Computed values

r²SCAN predicts that BGeLi in F$\bar{4}$3m, cubic (temperature: 300) has a maximum directional lattice thermal conductivity at 300 K from the Boltzmann transport equation with r2SCAN of 43.58 W/m·K, a smallest principal value of the lattice thermal conductivity tensor at 300 K from the Boltzmann transport equation with r²SCAN of 43.58 W/m·K, a r2SCAN Boltzmann-transport lattice thermal conductivity anisotropy (highest/lowest direction) at 300 K of 1.00, an average LTC at 300 K excluding isotope scattering, from r2SCAN Boltzmann transport calculations of 51.00 W/m·K, a r2SCAN BTE mode-averaged phonon linewidth normalized by frequency at 300 K of 1.1 % and a phonon mean free path at 50% cumulative lattice thermal conductivity at 300 K (BTE, r2SCAN) of 198.1 nm.
r²SCAN predicts that C$_{2}$MgNa$_{2}$O$_{6}$ in R$\bar{3}$, rhombohedral has a maximum directional lattice thermal conductivity at 300 K from the Boltzmann transport equation with r2SCAN of 3.53 W/m·K, a phonon mean free path at 50% cumulative lattice thermal conductivity at 300 K (BTE, r2SCAN) of 8.0 nm and an average LTC at 300 K excluding isotope scattering, from r2SCAN Boltzmann transport calculations of 3.26 W/m·K.
r²SCAN predicts that KLiTe in P4/nmm, tetragonal has a maximum directional lattice thermal conductivity at 300 K from the Boltzmann transport equation with r2SCAN of 2.81 W/m·K, a phonon mean free path at 50% cumulative lattice thermal conductivity at 300 K (BTE, r2SCAN) of 17.3 nm, an average LTC at 300 K excluding isotope scattering, from r2SCAN Boltzmann transport calculations of 2.44 W/m·K, a fractional four-phonon contribution to the inverse lifetime of heat-carrying phonons at 300 K from Boltzmann transport theory at the r2SCAN level of 17 %, a lattice thermal conductivity along the a axis at 300 K from the Boltzmann transport equation with r2SCAN of 2.81 W/m·K and a BTE-calculated b-direction phonon thermal conductivity κ$_{ph}$ at 300 K in r2SCAN of 2.81 W/m·K.